Computed values

Q: What does RPA+rSE@PBEsol//r2SCAN+rVV10 give for acetic acid adsorbed on Si(111), with one H on each top Si atom (coverage 0.87 per nm², intact) (remark: not checked against measurements; at best metastable, as a reacted form is lower in r2SCAN+rVV10)?
A: The adsorption energy E<sub>ads</sub> (negative = exothermic) is -0.23 eV.

Q: What does r2SCAN+rVV10 give for Sn(NMe2)4 adsorbed on Ru(0001), with a full layer of H in fcc hollows (non-dissociative adsorption, θ = 0.99 nm⁻²) (remark: not checked against measurements; at best metastable, as a reacted form is lower in r2SCAN+rVV10)?
A: The adsorption energy E<sub>ads</sub> (negative = exothermic) is -1.05 eV.

Task: estimate the r2SCAN+rVV10 in VASP result for AlEt3 adsorbed on bare monoclinic HfO2(-111) (non-dissociative adsorption, θ = 0.76 nm⁻²) (remark: not checked against measurements; counts from the monomer, though the vapour can be largely dimers).
Answer: adsorption energy E<sub>ads</sub> (negative = exothermic) -2.77 eV

Q: What does RPA@PBEsol//r2SCAN+rVV10 give for HCl adsorbed on bare α-quartz SiO2(0001), closed by siloxane bridges (coverage 0.70 per nm², intact) (remark: not checked against measurements)?
A: The adsorption energy E<sub>ads</sub> (negative = exothermic) is -0.15 eV.

Q: What does ωB97M-V//r2SCAN+rVV10 give for Ta(NtBu)(NEt2)3 adsorbed on fluorinated α-Al2O3(0001), with 15.3 bridging F per nm² (coverage 0.73 per nm², intact) (remark: not checked against measurements)?
A: The adsorption energy E<sub>ads</sub> (negative = exothermic) is -0.96 eV.

Task: estimate the r2SCAN+rVV10//rev-vdW-DF2 result for H<sub>2</sub> adsorbed on Si-terminated PtSi(011) (axes b < a < c) (remark: the same calculation in rev-vdW-DF2 missed its lab check).
Answer: E<sub>ads</sub> (negative if bound) -0.05 eV

Q: What does RPBE//rev-vdW-DF2 give for CH<sub>4</sub> adsorbed on the (110) facet of Mo<sub>3</sub>Si with Si as the terminating layer (remark: the same calculation in rev-vdW-DF2 missed its lab check)?
A: The E<sub>ads</sub> (negative if bound) is 0.09 eV.

Task: estimate the ωB97M-V//r2SCAN+rVV10 result for tricarbonyl(1,3-cyclohexadiene)ruthenium adsorbed on Si0.5Ge0.5(100)-(2×1), with one H on each dimer atom (non-dissociative adsorption, θ = 0.82 nm⁻²) (remark: not checked against measurements; one random arrangement of the alloy).
Answer: adsorption energy E<sub>ads</sub> (negative = exothermic) -0.61 eV

Task: estimate the RPBE-D3//r2SCAN+rVV10 result for SiH<sub>2</sub> adsorbed at the bare (-111) face of monoclinic ZrO<sub>2</sub> (non-dissociative adsorption, θ = 0.75 nm⁻²) (remark: not checked against measurements; a bond of the surface opens).
Answer: adsorption energy E<sub>ads</sub> (negative = exothermic) -1.75 eV

Q: What does RPBE-D3//r2SCAN+rVV10 give for H2O2 adsorbed on bare rutile TiO2(110) (coverage 0.87 per nm², intact) (remark: depends on the slab's thickness)?
A: The adsorption energy E<sub>ads</sub> (negative = exothermic) is -0.88 eV.

Q: What does optB88-vdW//rev-vdW-DF2 give for Al(CH3)3 adsorbed on Mo(110) precovered with 7.1 F per nm² (1.12 nm² cell) (remark: the same calculation in rev-vdW-DF2 missed its lab check on clean surfaces; the layer rearranges into a higher form than its reference, and a lower one may exist)?
A: The E<sub>ads</sub> (negative if bound) is -1.35 eV.

Q: What does r2SCAN+rVV10 give for (2,4-dimethylpentadienyl)(ethylcyclopentadienyl)ruthenium adsorbed on bare TiN(100) (non-dissociative adsorption, θ = 0.86 nm⁻²) (remark: this method missed its lab check)?
A: The adsorption energy E<sub>ads</sub> (negative = exothermic) is -1.08 eV.

Task: estimate the r2SCAN+rVV10 result for SiH<sub>4</sub> on β-Si<sub>3</sub>N<sub>4</sub>(0001) with surface coverages of 6.0 NH<sub>2</sub>/nm² and 6.0 NH/nm² (non-dissociative adsorption, θ = 0.67 nm⁻²) (remark: not checked against measurements).
Answer: adsorption energy E<sub>ads</sub> (negative = exothermic) -0.23 eV

Q: What does RPBE-D3//r2SCAN+rVV10 give for EtSH adsorbed on bare α-MoO3(010) (non-dissociative adsorption, θ = 0.77 nm⁻²) (remark: not checked against measurements; the gap nearly closes, so it's sensitive to the cell and method)?
A: The adsorption energy E<sub>ads</sub> (negative = exothermic) is -0.28 eV.

Task: estimate the r2SCAN+rVV10 result for H<sub>2</sub>S adsorbed on bare C(100)-(2×1), symmetric-dimer reconstruction (non-dissociative adsorption, θ = 0.99 nm⁻²) (remark: this method missed its lab check; a lower magnetic state wasn't used; at best metastable, as a reacted form is lower in r2SCAN+rVV10).
Answer: adsorption energy E<sub>ads</sub> (negative = exothermic) -0.30 eV

Task: estimate the RPBE-D3//r2SCAN+rVV10 result for H<sub>2</sub>S on bare (11-20)-oriented 4H-SiC (non-dissociative adsorption, θ = 0.93 nm⁻²) (remark: the same calculation in r2SCAN+rVV10 missed its lab check; at best metastable, as a reacted form is lower in r2SCAN+rVV10).
Answer: adsorption energy E<sub>ads</sub> (negative = exothermic) -1.11 eV

Q: What does RPBE//rev-vdW-DF2 give for H<sub>2</sub> adsorbed on the Si-terminated C54 TiSi<sub>2</sub>(111) surface (remark: the same calculation in rev-vdW-DF2 missed its lab check)?
A: The E<sub>ads</sub> (negative if bound) is 0.01 eV.

Task: estimate the rev-vdW-DF2//r2SCAN+rVV10 result for pyridine adsorbed on hydroxylated bixbyite Y2O3(111), with 3.1 bridging OH per nm² (non-dissociative adsorption, θ = 0.52 nm⁻²) (remark: not checked against measurements).
Answer: adsorption energy E<sub>ads</sub> (negative = exothermic) -0.91 eV

Q: What does r2SCAN+rVV10 give for Mo(CO)6/Ge(100)-(2×1)-H (one H bonded to each dimer atom) (coverage 0.78 per nm², intact) (remark: not checked against measurements)?
A: The adsorption energy E<sub>ads</sub> (negative = exothermic) is -0.45 eV.

Task: estimate the r2SCAN+rVV10 result for SiCl<sub>4</sub>/monolayer MoS<sub>2</sub>, freestanding (non-dissociative adsorption, θ = 0.72 nm⁻²) (remark: not checked against measurements).
Answer: adsorption energy E<sub>ads</sub> (negative = exothermic) -0.38 eV

Task: estimate the rev-vdW-DF2 result for Hf(NEtMe)4 adsorbed on W(110), with half a layer of O in threefold hollows (2×1) (non-dissociative adsorption, θ = 0.59 nm⁻²) (remark: not checked against measurements; partly dissociated, with a bond stretched by over 18%; at best metastable, as a reacted form is lower in r2SCAN+rVV10).
Answer: adsorption energy E<sub>ads</sub> (negative = exothermic) -2.05 eV

Task: estimate the HSE06-D3//r2SCAN+rVV10 result for the HBr + clean bixbyite In<sub>2</sub>O<sub>3</sub>(111) system (non-dissociative adsorption, θ = 0.56 nm⁻²) (remark: not checked against measurements; at best metastable, as a reacted form is lower in r2SCAN+rVV10).
Answer: adsorption energy E<sub>ads</sub> (negative = exothermic) -0.49 eV

Task: estimate the RPBE//rev-vdW-DF2 result for WOCl<sub>2</sub>/t-WSi<sub>2</sub>(112) (Si-terminated) (remark: the same calculation in rev-vdW-DF2 missed its lab check; may be bound too weakly, as this method favours another spin; some starts fell apart, so it may be short-lived).
Answer: E<sub>ads</sub> (negative if bound) -2.61 eV and E<sub>form</sub> using solid W and HCl, H<sub>2</sub>O and H<sub>2</sub> gases as references -1.53 eV

Task: estimate the RPBE//rev-vdW-DF2 result for adsorbed AlH(CH<sub>3</sub>)Cl on Al/Ni-terminated NiAl(110) (remark: the same calculation in rev-vdW-DF2 missed its lab check).
Answer: E<sub>ads</sub> (negative if bound) -1.19 eV and E<sub>form</sub> using solid Al and CH<sub>4</sub>, HCl and H<sub>2</sub> gases as references -1.18 eV